First-principles data

When CaMgSe2 [P4/mmm, No. 123] is calculated with DFT (PBEsol), the elastic modulus C13 is 24.99 GPa, the elastic modulus C33 is 122.4 GPa, the elastic modulus C44 is 30.67 GPa, the Poisson's ratio νH in the Hill approximation is 0.232, the polycrystalline longitudinal sound velocity is 5.165 km/s and the speed of sound (shear waves, polycrystal) is 3.052 km/s.
When VPdGa2 [P4/mmm] is calculated with DFT (PBEsol), the elastic modulus C13 is 150.9 GPa, the elastic modulus C33 is 203.7 GPa, the elastic modulus C44 is 82.45 GPa, the polarization-averaged intraband plasma energy is 4.279 eV, the Drude ħω_p (ab-plane component) is 3.886 eV and the c-axis unscreened plasma energy is 4.972 eV.
When PbCd5Te6 [R3, No. 146] is calculated with DFT (PBEsol), the elastic modulus C13 is 30.09 GPa, the elastic modulus C33 is 36.27 GPa, the elastic modulus C44 is 8.72 GPa, the Poisson's ratio νH in the Hill approximation is 0.400, the polycrystalline longitudinal sound velocity is 2.761 km/s and the speed of sound (shear waves, polycrystal) is 1.129 km/s.
When Ir2PtNi [I-4m2, No. 119] is calculated with DFT (PBEsol), the elastic modulus C13 is 239.4 GPa, the elastic modulus C33 is 504.9 GPa, the elastic modulus C44 is 186.1 GPa, the Poisson's ratio νH in the Hill approximation is 0.294, the polycrystalline longitudinal sound velocity is 5.200 km/s and the speed of sound (shear waves, polycrystal) is 2.807 km/s.
When LaIrH6 [R-3m, No. 166] is calculated with vdW-DF-cx, the elastic modulus C13 is 43.89 GPa, the elastic modulus C33 is 125.5 GPa, the elastic modulus C44 is 47.02 GPa, the Poisson's ratio νH in the Hill approximation is 0.232, the polycrystalline longitudinal sound velocity is 4.327 km/s and the speed of sound (shear waves, polycrystal) is 2.558 km/s.
We ran DFT (PBEsol) on SrCa2Ga [P4mm, No. 99] and found that its elastic modulus C13 is 17.78 GPa, its elastic modulus C33 is 28.48 GPa, its elastic modulus C44 is 18.32 GPa, its polarization-averaged intraband plasma energy is 3.317 eV, its Drude ħω_p (ab-plane component) is 3.330 eV and its c-axis unscreened plasma energy is 3.290 eV.
We ran DFT (PBEsol) on NaLiSn2I6 [R3, No. 146] and found that its elastic modulus C13 is 14.92 GPa, its elastic modulus C33 is 26.14 GPa, its elastic modulus C44 is 8.56 GPa, its Poisson's ratio νH in the Hill approximation is 0.346, its polycrystalline longitudinal sound velocity is 2.342 km/s and its speed of sound (shear waves, polycrystal) is 1.135 km/s.
We ran AM05 on Sr2SiO4 [I4/mmm] and found that its elastic modulus C13 is 83.86 GPa, its elastic modulus C33 is 237.5 GPa, its elastic modulus C44 is 73.94 GPa, its Poisson's ratio νH in the Hill approximation is 0.242, its polycrystalline longitudinal sound velocity is 6.784 km/s and its speed of sound (shear waves, polycrystal) is 3.956 km/s.